Calculated properties

Calculations on Ti3Co5Al2 [P4/mmm] (+2.4% biaxial strain in the (001) plane) with PBEsol+DMFT yield a maximum PM-phase persistent d-shell moment of 0.397 μB, a maximum short-time (τ = 0) d-shell moment of 1.604 μB and a quasiparticle mass renormalization of 1.485. Calculations on FeCo4Pt [P6/mmm, #191] with PBEsol+DMFT yield a maximum PM-phase persistent d-shell moment of 2.380 μB and a maximum short-time (τ = 0) d-shell moment of 2.686 μB. With PBEsol+DMFT, we obtain for LiZrCoSi [F-43m, #216] a maximum PM-phase persistent d-shell moment of 0.013 μB and a maximum short-time (τ = 0) d-shell moment of 1.383 μB. With PBEsol+DMFT, we obtain for FeRh2In [P4/mmm] (P4/mmm order with 33% unlike pairs) a maximum PM-phase persistent d-shell moment of 2.979 μB and a maximum short-time (τ = 0) d-shell moment of 3.108 μB. Calculations on FeZnPb2O6 [R3, #146] (uniaxial [0001] strain of +1.5%) with PBEsol+DMFT yield a maximum PM-phase persistent d-shell moment of 4.636 μB and a maximum short-time (τ = 0) d-shell moment of 4.676 μB. With PBEsol+DMFT, we obtain for V3Mn4Ga [R-3m, #166] (in the V3Mn4Si lattice) a maximum PM-phase persistent d-shell moment of 0.476 μB, a maximum short-time (τ = 0) d-shell moment of 1.983 μB and a quasiparticle mass renormalization of 1.488. With PBEsol+DMFT, we obtain for Rh ((110) biaxial strain, ε = -1%) a maximum PM-phase persistent d-shell moment of 0.132 μB, a maximum short-time (τ = 0) d-shell moment of 1.322 μB and a quasiparticle mass renormalization of 1.224. With PBEsol+DMFT, we obtain for VSi3C4 [R3m, #160] (in the NbSi3C4 lattice) a maximum PM-phase persistent d-shell moment of 0.391 μB, a maximum short-time (τ = 0) d-shell moment of 1.724 μB and a quasiparticle mass renormalization of 1.295. Calculations on 1T-NbS2 with PBEsol+DMFT yield a maximum PM-phase persistent d-shell moment of 0.151 μB, a maximum short-time (τ = 0) d-shell moment of 1.675 μB and a quasiparticle mass renormalization of 1.115. Calculations on Cr2P2O7 [P21/c] (on the lattice of Co2P2O7) with PBEsol+DMFT yield a maximum PM-phase persistent d-shell moment of 3.903 μB and a maximum short-time (τ = 0) d-shell moment of 3.946 μB. With PBEsol+DMFT, we obtain for CuVO3 [Im-3, #204] ((001) biaxial strain, ε = -3%) a maximum PM-phase persistent d-shell moment of 0.604 μB, a maximum short-time (τ = 0) d-shell moment of 1.529 μB and a quasiparticle mass renormalization of 2.914. With PBEsol+DMFT, we obtain for FeIr3 [Pm-3m, #221] a maximum PM-phase persistent d-shell moment of 0.795 μB, a maximum short-time (τ = 0) d-shell moment of 2.043 μB and a quasiparticle mass renormalization of 1.400. With PBEsol+DMFT, we obtain for FeCo3 [Pm-3m] a maximum PM-phase persistent d-shell moment of 1.769 μB and a maximum short-time (τ = 0) d-shell moment of 2.361 μB. Calculations on YFeIn [C2/m, #12] (pressurized to 8 GPa) with PBEsol+DMFT yield a maximum PM-phase persistent d-shell moment of 0.571 μB, a maximum short-time (τ = 0) d-shell moment of 1.831 μB and a quasiparticle mass renormalization of 1.684. Calculations on CrV2MoN4 [P-3m1, #164] ((0001) biaxial strain, ε = +1%) with PBEsol+DMFT yield a maximum PM-phase persistent d-shell moment of 0.722 μB, a maximum short-time (τ = 0) d-shell moment of 2.002 μB and a quasiparticle mass renormalization of 1.537. Calculations on CoZrF6 [I4/m, #87] with PBEsol+DMFT yield a maximum PM-phase persistent d-shell moment of 2.939 μB and a maximum short-time (τ = 0) d-shell moment of 2.950 μB. Calculations on Rh5Ni4 [C2/m, #12] with PBEsol+DMFT yield a maximum PM-phase persistent d-shell moment of 0.229 μB, a maximum short-time (τ = 0) d-shell moment of 1.284 μB and a quasiparticle mass renormalization of 1.537. Calculations on Pb2NbIrO6 [Fm-3m, #225] with PBEsol+DMFT yield a maximum PM-phase persistent d-shell moment of 0.000 μB and a maximum short-time (τ = 0) d-shell moment of 1.419 μB. With PBEsol+DMFT, we obtain for ReCo2Si [Fm-3m] a maximum PM-phase persistent d-shell moment of 0.403 μB, a maximum short-time (τ = 0) d-shell moment of 1.431 μB and a quasiparticle mass renormalization of 1.432. With PBEsol+DMFT, we obtain for AgCo4Ni3 [P3m1] (-2.25% biaxial strain in the (0001) plane) a maximum PM-phase persistent d-shell moment of 0.797 μB, a maximum short-time (τ = 0) d-shell moment of 1.619 μB and a quasiparticle mass renormalization of 2.130. With PBEsol+DMFT, we obtain for Sc3Fe2Ru6Ni [R-3m, #166] a maximum PM-phase persistent d-shell moment of 1.364 μB, a maximum short-time (τ = 0) d-shell moment of 2.163 μB and a quasiparticle mass renormalization of 2.090. With PBEsol+DMFT, we obtain for NiAuSn6 [R-3, #148] a maximum PM-phase persistent d-shell moment of 0.023 μB, a maximum short-time (τ = 0) d-shell moment of 0.937 μB and a quasiparticle mass renormalization of 1.028. Calculations on Mg3HfTi2Ag6 [Cmmm, #65] (uniaxial [100] strain of -1%) with PBEsol+DMFT yield a maximum PM-phase persistent d-shell moment of 0.731 μB, a maximum short-time (τ = 0) d-shell moment of 1.801 μB and a quasiparticle mass renormalization of 1.477. Calculations on Mn3HgS4 [Pmm2] (on the lattice of Cd3HgS4) with PBEsol+DMFT yield a maximum PM-phase persistent d-shell moment of 4.829 μB and a maximum short-time (τ = 0) d-shell moment of 4.847 μB. Calculations on Sr2FeNbO6 [C2/m, #12] (uniaxial [010] strain of -1.2%) with PBEsol+DMFT (remark: not the ground state) yield a maximum PM-phase persistent d-shell moment of 4.670 μB and a maximum short-time (τ = 0) d-shell moment of 4.702 μB. With PBEsol+DMFT, we obtain for Ti3Se4 [C2/m, #12] (uniaxial [001] strain of +0.75%) a maximum PM-phase persistent d-shell moment of 0.470 μB, a maximum short-time (τ = 0) d-shell moment of 1.598 μB and a quasiparticle mass renormalization of 1.371. Calculations on CuHfF6 [R-3, #148] with PBEsol+DMFT yield a maximum PM-phase persistent d-shell moment of 0.961 μB and a maximum short-time (τ = 0) d-shell moment of 0.982 μB. Calculations on LaNi3PtAl6 [Amm2] with PBEsol+DMFT yield a maximum PM-phase persistent d-shell moment of 0.042 μB, a maximum short-time (τ = 0) d-shell moment of 0.972 μB and a quasiparticle mass renormalization of 1.082. With PBEsol+DMFT, we obtain for MnNi6Ga [P4/mmm, #123] a maximum PM-phase persistent d-shell moment of 3.258 μB and a maximum short-time (τ = 0) d-shell moment of 3.491 μB. With PBEsol+DMFT, we obtain for Mn3Fe2Co2 [Fmmm, #69] (uniaxial [001] strain of +1.6%) a maximum PM-phase persistent d-shell moment of 3.368 μB and a maximum short-time (τ = 0) d-shell moment of 3.575 μB. With PBEsol+DMFT, we obtain for LiMnBi [P4/nmm] (remark: not the ground state) a maximum PM-phase persistent d-shell moment of 3.879 μB and a maximum short-time (τ = 0) d-shell moment of 3.964 μB. Calculations on TiZr3Se6Te2 [P3m1, #156] (pressurized to 4.5 GPa) with PBEsol+DMFT yield a maximum PM-phase persistent d-shell moment of 0.084 μB, a maximum short-time (τ = 0) d-shell moment of 1.516 μB and a quasiparticle mass renormalization of 1.062.